Simulation summary

| Crystal | Symmetry | System | experiment | Method | Remark | Computed band gap [eV] |
|---|---|---|---|---|---|---|
| tetragonal ZrPdAg | I4mm | - | - | hybrid DFT (HSE06) | - | 0.00 |
| monoclinic Ag2In5Sn(010) surface | Cm | d_slab = 6.4 Å | - | hybrid DFT (HSE06) | - | 0.00 |
| Pb4SnTe5 | Immm | (100) surface, 4.5 Å film | Pb0.8Sn0.2Te (alloy, Fm-3m): band gap = 0.21 eV (300 K, p-type, electrolyte contact, near-surface region, capacitance-voltage extrapolation) | hybrid DFT (HSE06) | - | 1.48 |
| tetragonal ZnCdSi2As4 | I-4 | - | - | DD-RSH-CAM | - | 1.57 |
| rhombohedral CaSb(11-20) surface | R3m | d_slab = 7.2 Å | - | HISS | - | 0.45 |
| Pb3Sn2SeTe4 | I4/mmm | - | - | hybrid DFT (HSE06) | - | 0.33 |
| trigonal Y3Sb2S(10-10) surface | P-3m1 | d_slab = 3.6 Å | - | HSE03 | - | 0.00 |
| tetragonal PtNi2Cu5(100) surface | I4/mmm | d_slab = 7.2 Å | - | hybrid DFT (HSE06) | - | 0.00 |
| tetragonal V4N3(100) surface | I4/mmm | d_slab = 10.1 Å | - | DFT (PBEsol) | - | 0.00 |
| tetragonal Zr2Co | I4/mcm | - | band gap = 0 eV (a metal, no gap) | r2SCAN-L | - | 0.00 |
| orthorhombic Y2PdCuAl4 | Amm2 | - | - | optPBE-vdW | - | 0.00 |
| CoB | Pnma | - | band gap = 0 eV (a metal, no gap) | DFT (PBEsol) | - | 0.00 |
| rhombohedral Mn3Fe2Co2(11-20) surface | R-3m | d_slab = 4.8 Å | - | HISS | doubtful | 0.00 |
| trigonal terbium sesquioxide (Tb2O3) | P-3m1 | - | Tb2O3 (Ia-3): band gap = 3.8 eV | DFT (PBEsol) | - | 0.00 |
| tetragonal LaBiO4 | I4_1/a | - | - | hybrid DFT (HSE06) | - | 2.88 |
| CoPTe | P213 | - | - | hybrid DFT (HSE06) | - | 1.13 |
| tetragonal KAg2PSe4(100) surface | I-42m | d_slab = 3.4 Å | - | HISS | - | 3.22 |
| monoclinic Mg2AgInS4(010) surface | Cm | d_slab = 8.1 Å | - | HSEsol | - | 2.55 |
| tetragonal Rb2CdSnTe4 | I-42m | - | - | DFT (r2SCAN) | - | 1.17 |
| SrAuZn3 | I4mm | (100) surface, 6.4 Å film | - | HISS | - | 0.00 |
| Ca4Pd2N | I4/mmm | - | - | hybrid DFT (HSE06) | - | 0.00 |
| monoclinic Au6In2Sn(100) surface | C2/m | d_slab = 4.3 Å | - | hybrid DFT (HSE06) | - | 0.00 |
| BaRh2In5 | - | (010)-oriented slab, slab thickness of about 8 Å, surface indexed in the ordered cell | - | DFT (r2SCAN) | - | 0.00 |
| monoclinic MoReS2Te2 | Cm | - | - | vdW-DF-cx | - | 0.00 |